Calculated properties

crystal, system, functional, remark, result
otherwise hydrogen-covered silicon (001)-(2×1) surface, "reaction SiHCl3(g) → SiCl3* + H* (dissociative adsorption) at the two atoms of one dimer (bare Si and bare Si), A = 2.36 nm² per surface cell", r2SCAN+rVV10, not checked against measurements, adsorption energy before reaction (negative if bound) -0.36 eV; reaction energy relative to the separated reactants -2.56 eV
hydroxylated (101) face of α-cristobalite (SiO2) bearing 4.9 Q³ silanols per nm², "etch step (*CH2)2(*O)SiF + HF(g) → (*CH2)2SiF2 + *OH (HF breaking the Si-O back bond; CH2 in place of two of the site's O neighbours), simulation cell of 1.63 nm²", rev-vdW-DF2//r2SCAN+rVV10, not checked against measurements, reactant adsorption energy (negative if bound) -0.64 eV; reaction energy from separated reactants to product -0.12 eV